| Crystal | Symmetry | System | Theory | Remark | Calculated lowest direct band-gap energy E_dir [eV] |
|---|---|---|---|---|---|
| ordered Mg₀.₅Zn₀.₅Se | Cm | - | r2SCAN+D3(BJ) | - | 2.470 |
| ordered Zr₀.₈Hf₀.₂O₂ | Immm | - | PBE0+D3(BJ)-ATM | - | 5.886 |
| MgCd2ZnTe4 | I-4 | +0.5% biaxial strain in the (001) plane | TASK | - | 2.473 |
| RbAgAu₆S₄ | Cm | - | PBE | - | 0.956 |
| ordered MgGe₀.₅Si₀.₅N₂ | Pc | uniaxial strain ε = +0.75% along [100] | PBE0 | - | 6.000 |
| GeSb₂Se₂Te₂ | - | atomically thin sheet, both in-plane lattice constants changed by +2.4% | LDA (VWN) | - | 0.420 |
| MgCd2S3 | Imm2 | on the lattice of MgCd2Se3 | PBE0@PBE | - | 2.995 |
| SrPbBr₄ | P4/nmm | under 2 GPa | HSE06 | - | 3.591 |
| WMoO6 | P4mm | - | LDA | doubtful: the gap is so narrow that the bands may be crossed or inverted | 0.116 |
| La₂LuInO₆ | R3 | - | HSE06@PBE | - | 5.560 |
| ScGaP₂O₈ | P-4 | - | HSE06 | - | 6.865 |
| GaS | - | atomically thin sheet, lattice fixed to that of GaSe | PBEsol | - | 1.386 |